First-principles data

## intermediate, Ti-N cleavage in TiF3-NHTi(OH)3 by HF (aq), oxidized Ti-nitride surface cluster model, 3 further explicit waters, etchant at 1 mol/L, a path on which the metal first binds the new group; at this point: with the bond whole and a new group other than water on the metal
B3LYP-D4/C-PCM results
Ti–N_LG distance (LG: leaving group): 2.195 angstrom
length of the new Ti-O bond: 2.134 angstrom
angle between the newly formed bond and the leaving-group bond: 87 °

## third transition state in the aqueous cleavage of the Ti-N bond of TiF3-NH2 (a cluster model of the oxidised surface of a nitride of Ti) by H3PO4, 3 further explicit waters, etchant at 1 mol/L, a path on which the metal first binds the new group; at this point: Ti-N breaks and H transfer
B3LYP-D4/C-PCM results
Ti–N_LG distance (LG: leaving group): 2.820 angstrom
unsigned wavenumber of the imaginary mode: 134 cm⁻¹

## transition state of the gas-phase protolysis Ti(N(CH3)2)2Cl2 + N2H4 → Ti(N(CH3)2)(NH2NH)Cl2 + HN(CH3)2, reaction path with spin multiplicity 1
ωB97X-D3(BJ) results
breaking titanium–nitrogen bond distance: 2.12 angstrom
Mayer bond order of the breaking Ti–N bond: 0.62
breaking hydrogen–nitrogen bond distance: 1.20 angstrom
Mayer bond order of the breaking H–N bond: 0.57
forming Ti–N bond length: 2.14 angstrom
forming-bond Ti-N Mayer BO: 0.86